zinc-blende AsIn, fluorine on the arsenic site, charge state 0, off-center F resembling a vacancy-interstitial pair, defect density 1e20 cm⁻³; HSE06 (partly with r²SCAN force constants) + T-matrix and Boltzmann transport (remark: the same calculation in r2SCAN missed its lab check; rough, as a distortion around the defect is nearly unstable); decrease in the lattice contribution to the thermal conductivity at room temperature: 62 %; increase in inverse thermal conductivity at room temperature: 61 m K/kW
InH(OH₂) → InH + H₂O (gas phase); PBE0-D3(BJ)//ωB97X-D3(BJ) (remark: not checked against measurements); bond dissociation energy D_0: 0.28 eV
amorphous HfO₂ surface at a coverage of 6.7 OH per nm², N atom (bonded to 2 C and Zr; one of 2 alike) of intact adsorbed ZrCp(NMe2)3, θ = 0.84 nm⁻²; r²SCAN on r²SCAN+rVV10 geometries (remark: one small patch, and a learned potential made the glass; a bond of the surface opens); Bader charge on N in the ground state: -1.25 e; N Bader charge (core-hole state, incl. hole charge): -1.21 e; gain in QTAIM electron population of the adsorbate due to the core hole (exaggerates the charge transfer): 0.13
clean RuAl(110) slab, C atom (bonded to 2 H, N and C; one of 2 alike) of intact adsorbed HNEt2, θ = 1.00 nm⁻²; r²SCAN ΔSCF on r²SCAN+rVV10 geometries (remark: not checked against measurements; the hole is probably overscreened in this small cell); core-level C 1s binding-energy shift (relative to C bonded to 2 H, N and C in gaseous HNEt2, after adding the adsorbate-free surface's work function): -0.28 eV; final-state (screening) part of the C 1s shift (relative to C bonded to 2 H, N and C in gaseous HNEt2, after adding the adsorbate-free surface's work function): -2.10 eV
ZrO₂ (polar orthorhombic Pca2₁) doped with Ba on 3.12% of the cation sublattice and charge-balanced by vacancies on 1.56% of O sites, (111) film, +2% biaxial strain, Zr₃₁BaO₆₃ SQS cell, single domain, axis 1 = long axis, axis 3 ∥ P (fluorite reference); r²SCAN+rVV10 (remark: not checked against measurements); elastic modulus C44: 77 GPa; elastic modulus C55: 64 GPa; elastic modulus C66: 95 GPa
(101)-oriented α-cristobalite SiO₂ with a single-silanol surface concentration of 4.9 × 10¹⁴ cm⁻², surface O atom (bonded to H and Si, and to Hf of the adsorbate; 0.1 Å below the adsorbate-free surface's top heavy atom) beside the adsorbed product of the step La-O-H* + HfCl4 → La-O-HfCl3* + HCl (earlier: LaCp3 binds at O-H and loses Cp as CpH, then H2O replaces the grafted group's Cp with OH, releasing CpH (twice)), θ = 0.61 nm⁻²; r²SCAN on r²SCAN+rVV10 geometries (remark: the product may have lower forms); Bader charge on O in the ground state: -1.48 e; O Bader charge (core-hole state, incl. hole charge): -0.97 e
gas-phase dissociative ionization e⁻ + nBuNH2 → CH3CH2CH2CH2NH⁺ (rearranged) + H + 2 e⁻, parent molecule: butylamine; B2GP-PLYP-D3(BJ)//ωB97X-D3(BJ) (remark: this method's mean absolute error is over its lab check's limit); 0 K thermochemical limit for the reaction: 9.26 eV
gaseous RuOCl3⁻, singlet, anion of: trichlorooxoruthenium; PBE0-D3(BJ)//ωB97X-D3(BJ); electronic energy of the triplet state with respect to the singlet state: 0.44 eV
reaction Al(CH3CH(CH2)CH3)(iPr-amd)* → Al(CH3CH(CH2)CH3)* + iPr-amd* on Al-terminated θ-CuAl2(001), iPr-amd: N,N'-diisopropylacetamidinate; RPBE//rev-vdW-DF2 (remark: the saddle has no imaginary mode on a rigid slab; DFT didn't follow the whole path); activation energy (Ea) relative to the adsorbed reactant state: 0.93 eV
amorphous gallium zinc oxide with an atomic Ga:Zn ratio of 5:1, Ga atom (neighbours O at 1.89, 1.93, 1.94, 1.99 and 2.06 Å; nearest metal Zn at 2.69 Å; 3.8 Å from the defect) at an O vacancy (charge +1; the missing O was bonded to 3 Ga; nearest metals Ga at 1.6 Å, Ga at 1.7 Å, Ga at 2.6 Å, Ga at 3.3 Å and Ga at 3.4 Å); r²SCAN (remark: a learned potential made the glass; the structure isn't a minimum in HSE06; this form is never the stable one in HSE06); s-orbital spin population in the atom's PAW sphere: -0.001 electrons; p contribution to the atom's net spin in its projector augmented-wave (PAW) sphere: -0.001 electrons; atomic d spin population ρd within the PAW radius: 0.000 electrons
InP (#216), ordered substitutional alloy with C occupying 1/8 of the P sites, charge-neutral In₈P₇C cell with F4̄3m symmetry, under [111] uniaxial tensile stress, remaining stresses zero; r²SCAN; tensile stress (true) at 15% extension: 12.2 GPa; tensile stress (true) at 16.2% extension: 11.9 GPa; tensile stress (true) at 17.5% extension: 10.8 GPa
amorphous gallium zinc oxide with an atomic Ga:Zn ratio of 1:1, Zn atom (neighbours O at 1.92, 1.98, 1.99 and 2.05 Å; H at 1.79 Å; nearest metal Ga at 2.96 Å; 1.79 Å from the defect) at interstitial H (charge 0; as H on metal; nearest metals Zn at 1.8 Å, Zn at 1.9 Å, Zn at 2.2 Å, Zn at 2.6 Å and Zn at 2.8 Å); r²SCAN (remark: a learned potential made the glass; the structure isn't a minimum in HSE06; the isotropic part lacks core polarization; this form is never the stable one in HSE06); ⁶⁷Zn Fermi contact coupling constant: -41.1 MHz; ⁶⁷Zn HFC tensor principal value of least magnitude: -23.6 MHz; zinc-67 principal hyperfine parameter A of intermediate magnitude: -41.5 MHz; ⁶⁷Zn hyperfine principal value (largest in magnitude): -58.3 MHz
HfSiO4 (I41/amd), interstitial K; r²SCAN; potassium Bader net charge at a total defect charge of +1: 0.70 e
4H-SiC (P63mc), interstitial W, 4H polytype, charge 0; r²SCAN; q_Bader(Si) for one atom 4.0 Å from the defect center: 2.79 e
OH-terminated amorphous InGaZnO₄ (6.9 OH/nm²), reaction O-Zr(NEtMe)3* + H2O → O-Zr(NEtMe)2(OH)* + HNEtMe (co-reactant's ligand exchange; following O-H* + Zr(NEtMe)4 → O-Zr(NEtMe)3* + HNEtMe; the grafted Zr is bonded to one O and one OH of the surface), lateral cell area of 1.16 nm²; r²SCAN+rVV10 (remark: one patch of a glass that a learned potential made); lower bound on the magnitude of the imaginary frequency at the transition state: 282 cm-1
initially bare TiN(100), then modified (N replaced by O: 2.8 per nm²), recoil ejection of O from the surface, single recoil event of 9.485 eV, O knocked outward at 0° to the surface normal, starting 0.14 Å below the highest atom, 5 O-Ti bonds to the substrate, 0.71 nm² supercell at 0 K; r²SCAN molecular dynamics; restoring force F acting on the recoiling O atom at 5.09 fs: 1.69 eV/Å; restoring force F acting on the recoiling O atom at 10.43 fs: 2.95 eV/Å; restoring force F acting on the recoiling O atom at 15.27 fs: 3.56 eV/Å; restoring force F acting on the recoiling O atom at 21.95 fs: 3.59 eV/Å; restoring force F acting on the recoiling O atom at 30.11 fs: 2.19 eV/Å; restoring force F acting on the recoiling O atom at 38.32 fs: 1.31 eV/Å